Simulation summary

Formula	System	Theory	Remark	IAO partial charge on F in the ground state [e]
amorphous Al2O3/amorphous InGaZn4O7 heterostructure	added F atom (bonded to 2 In at 2.10 to 2.14 Å with an angle of 106°; 1.0 Å into the amorphous InGaZn4O7 from the interface) at an O vacancy with added F (charge +1; 1.0 Å into the amorphous InGaZn4O7 from the interface) in a stack	HSE06	one small model of the interface; includes a wider rearrangement of the stack	-0.54
amorphous Al2O3/amorphous InGaZnO4 heterostructure	added F atom (bonded to 2 Al at 1.85 to 2.01 Å with an angle of 152°; 4.9 Å into the amorphous Al2O3 from the interface) at an O vacancy with added 2 F (charge 0; 2.4 Å into the amorphous Al2O3 from the interface) in a stack	HSE06	one small model of the interface	-0.52